Computed values

diamond cubic Si (Fd-3m), Au on Si's site next to N on Si's site, charge +1, spin 1/2, about C1 symmetry, nucleus: Si with 4 Si at 2.35 to 2.36 Å, 3.76 Å from the atom with the most spin by DD-PBE0 on HSE06 geometries → atomic spin population (Voronoi partitioning) 0.034 electrons
monoclinic HfO2 (P21/c), C on O's site, charge +1, spin 1/2, on the O site with 3 Hf at a mean 2.08 Å, about C1 symmetry, nucleus: Hf with 6 O at 2.07 to 2.25 Å and 1 C at 2.20 Å, 2.2 Å from the atom with the most spin by PBEsol on HSE06 geometries → atomic spin population (Voronoi partitioning) 0.023 electrons
4H-SiC, Ni$_{\mathrm{i}}$, 4H polytype, charge +2, spin 1, about C3v symmetry, nucleus: Si with 4 C at 1.87 to 1.91 Å, 3.97 Å from the atom with the most spin, mean of 3 alike by PBEsol on HSE06 geometries → atomic spin population (Voronoi partitioning) 0.027 electrons